{"formula": "Rb₂NbSeCl₅", "sg": "I4mm", "xc": "optB88-vdW", "elastic constant C13 [GPa]": 15.32, "elastic constant C33 [GPa]": 27.42, "elastic constant C44 [GPa]": 12.24, "Poisson's ratio (Hill average)": 0.285, "longitudinal speed of sound in a polycrystal [km/s]": 3.082, "transverse speed of sound in a polycrystal [km/s]": 1.690}
{"formula": "Ti4Cd3", "sg": "P6/mmm", "xc": "PBEsol", "elastic constant C13 [GPa]": 72.35, "elastic constant C33 [GPa]": 174.2, "elastic constant C44 [GPa]": 43.21, "largest spin moment on one atom [μB]": 0.376, "Poisson's ratio (Hill average)": 0.299, "longitudinal speed of sound in a polycrystal [km/s]": 4.999}
{"formula": "InAl2P2N", "sg": "I-4m2", "xc": "PBEsol", "elastic constant C13 [GPa]": 77.24, "elastic constant C33 [GPa]": 105.5, "elastic constant C44 [GPa]": 51.07, "Poisson's ratio (Hill average)": 0.304, "Vickers hardness (empirical estimate) [GPa]": 6.653, "longitudinal speed of sound in a polycrystal [km/s]": 6.383}
{"formula": "NiAuIn₂", "sg": "P3̄m1", "xc": "HSE06", "elastic constant C13 [GPa]": 65.49, "elastic constant C33 [GPa]": 185.2, "elastic constant C44 [GPa]": 35.52, "Poisson's ratio (Hill average)": 0.381, "longitudinal speed of sound in a polycrystal [km/s]": 3.501, "transverse speed of sound in a polycrystal [km/s]": 1.536}
{"formula": "lanthanum scandate", "sg": "P6̄m2", "xc": "PBEsol", "elastic constant C13 [GPa]": 51.23, "elastic constant C33 [GPa]": 343.2, "elastic constant C44 [GPa]": 23.23, "Poisson's ratio (Hill average)": 0.356, "longitudinal speed of sound in a polycrystal [km/s]": 6.269, "transverse speed of sound in a polycrystal [km/s]": 2.965}
{"formula": "NbW", "sg": "P4/nmm", "xc": "r2SCAN", "elastic constant C13 [GPa]": 162.0, "elastic constant C33 [GPa]": 369.2, "elastic constant C44 [GPa]": 78.10, "Poisson's ratio (Hill average)": 0.331, "longitudinal speed of sound in a polycrystal [km/s]": 5.145, "transverse speed of sound in a polycrystal [km/s]": 2.589}
{"formula": "AgGeP", "sg": "R3m", "xc": "PBEsol", "elastic constant C13 [GPa]": 27.60, "elastic constant C33 [GPa]": 261.2, "elastic constant C44 [GPa]": 7.91, "Poisson's ratio (Hill average)": 0.319}
{"formula": "Sr₂AgAs", "sg": "R3̄m", "xc": "PBEsol", "elastic constant C13 [GPa]": 21.18, "elastic constant C33 [GPa]": 26.95, "elastic constant C44 [GPa]": 20.81, "Poisson's ratio (Hill average)": 0.265, "longitudinal speed of sound in a polycrystal [km/s]": 3.229, "transverse speed of sound in a polycrystal [km/s]": 1.827}
{"formula": "Ba₅Bi₂OTe", "sg": "P4/mmm", "xc": "PBEsol", "elastic constant C13 [GPa]": 17.80, "elastic constant C33 [GPa]": 60.60, "elastic constant C44 [GPa]": 13.77, "Poisson's ratio (Hill average)": 0.266, "longitudinal speed of sound in a polycrystal [km/s]": 3.119, "transverse speed of sound in a polycrystal [km/s]": 1.762}
{"formula": "Ba2HfSe4", "sg": "I4/mmm", "xc": "PBEsol", "elastic constant C13 [GPa]": 27.44, "elastic constant C33 [GPa]": 102.9, "elastic constant C44 [GPa]": 17.44, "Poisson's ratio (Hill average)": 0.294, "longitudinal speed of sound in a polycrystal [km/s]": 3.809, "transverse speed of sound in a polycrystal [km/s]": 2.057}
{"formula": "ordered Na₀.₅Li₀.₅GaSe₂", "sg": "I4̄", "xc": "PBEsol", "elastic constant C13 [GPa]": 30.41, "elastic constant C33 [GPa]": 32.75, "elastic constant C44 [GPa]": 19.62, "Poisson's ratio (Hill average)": 0.348, "longitudinal speed of sound in a polycrystal [km/s]": 3.486, "transverse speed of sound in a polycrystal [km/s]": 1.683}
{"formula": "KBeAs", "sg": "P6̄m2", "xc": "PBEsol", "elastic constant C13 [GPa]": 7.10, "elastic constant C33 [GPa]": 66.86, "elastic constant C44 [GPa]": 18.17, "Poisson's ratio (Hill average)": 0.200, "longitudinal speed of sound in a polycrystal [km/s]": 5.244, "transverse speed of sound in a polycrystal [km/s]": 3.211}
{"formula": "LaPdAuAg", "sg": "R3m", "xc": "PBEsol", "elastic constant C13 [GPa]": 62.59, "elastic constant C33 [GPa]": 105.2, "elastic constant C44 [GPa]": 25.33, "Drude plasma energy (mean over directions) [eV]": 4.259, "Drude plasma energy (in the basal plane) [eV]": 4.785, "Drude plasma energy (along c) [eV]": 2.938}
{"formula": "CaGaAlTe4", "sg": "P4/nbm", "xc": "PBEsol", "elastic constant C13 [GPa]": 16.18, "elastic constant C33 [GPa]": 81.01, "elastic constant C44 [GPa]": 18.70, "Poisson's ratio (Hill average)": 0.264, "longitudinal speed of sound in a polycrystal [km/s]": 3.238, "transverse speed of sound in a polycrystal [km/s]": 1.833}
{"formula": "Th4N4I3Br", "sg": "I4mm", "xc": "PBEsol", "elastic constant C13 [GPa]": 9.65, "elastic constant C33 [GPa]": 11.85, "elastic constant C44 [GPa]": 9.55, "Poisson's ratio (Hill average)": 0.177, "longitudinal speed of sound in a polycrystal [km/s]": 2.719, "transverse speed of sound in a polycrystal [km/s]": 1.703}
{"formula": "CsScTe₂", "sg": "R3m", "xc": "PBEsol", "elastic constant C13 [GPa]": 19.96, "elastic constant C33 [GPa]": 67.35, "elastic constant C44 [GPa]": 19.86, "Poisson's ratio (Hill average)": 0.261, "longitudinal speed of sound in a polycrystal [km/s]": 3.282, "transverse speed of sound in a polycrystal [km/s]": 1.867}